Computed values

Compound  System  Method  Remark  O 1s binding energy shift without final-state effects, relative to the O average in the defect-free film [eV]  Initial-state O 1s core-level binding energy shift relative to the same atom in the defect-free structure [eV]
amorphous multicomponent oxide with In, Ga and Zn cations in a mole ratio of 1:1:2  O atom (bonded to 2 Ga and 1 Zn; to 1 In and 2 Ga without the defect; 2.88 Å from the defect) at interstitial H (charge -1; as a hydroxyl; nearest metals In at 2.5 Å, In at 2.6 Å, Zn at 2.6 Å, Zn at 2.8 Å and In at 2.9 Å)  r2SCAN meta-GGA  not checked against measurements; a learned potential made the glass; metals trap two of the electrons, and in HSE06 such forms are almost never as stable as charge +1; without the cell's charged background, about 0.2 eV higher per unit of positive charge; with the core hole its sign may differ  0.03  -0.31
a-InGaZnO4 obtained at a quenching rate of 270 K ps⁻¹  O atom (bonded to 1 In and 2 Ga; 2.20 Å from the defect) at an O vacancy (charge +2; the missing O was bonded to 2 In and 1 Zn; nearest metals Zn at 2.0 Å, In at 2.0 Å, In at 2.6 Å, Ga at 3.1 Å and Ga at 3.2 Å)  r2SCAN meta-GGA  not checked against measurements; a learned potential made the glass; without the cell's charged background, about 0.2 eV higher per unit of positive charge; with the core hole its sign may differ  0.44  0.46